First-principles data

* gas-phase dissociative ionization e⁻ + ScH(iPr)2 → ScH(iPr) + iPr⁺ + 2 e⁻: PBE0-D3(BJ)//ωB97X-D3(BJ) (remark: not checked against measurements) thermochemical onset at 0 K 9.96 eV
* the gas-phase dissociative electron attachment e⁻ + SbMe2(NEtMe) → SbMe(NEtMe)⁻ + CH3: r²SCAN-D4//ωB97X-D3(BJ) (remark: not checked against measurements) thermochemical onset at 0 K 1.37 eV
* gas-phase dissociative electron attachment e⁻ + HNsBu2 → NsBu2⁻ + H, parent molecule: di-sec-butylamine: CCSD(T)//ωB97X-D3(BJ) (remark: not checked against measurements) thermochemical onset at 0 K 3.02 eV
* electron-attachment-induced fragmentation of vapor-phase WCl5(OH) into WCl4(OH)⁻ and neutral Cl: CCSD(T)//ωB97X-D3(BJ) (remark: not checked against measurements; a large triples correction) thermochemical onset at 0 K -1.14 eV
* gas-phase DI process e⁻ + Fe(CO)3(N2) → 2e⁻ + Fe(CO)3⁺ + N2: CCSD(T)//ωB97X-D3(BJ) (remark: not checked against measurements; some of this molecule's thresholds have a large triples correction; spin-contaminated) thermochemical onset at 0 K 7.97 eV
* gas-phase dissociative ionization e⁻ + La(SiMe3)Cl2 → LaCl2⁺ + SiMe3 + 2 e⁻: B2GP-PLYP-D3(BJ)//ωB97X-D3(BJ) (remark: not checked against measurements) thermochemical onset at 0 K 8.32 eV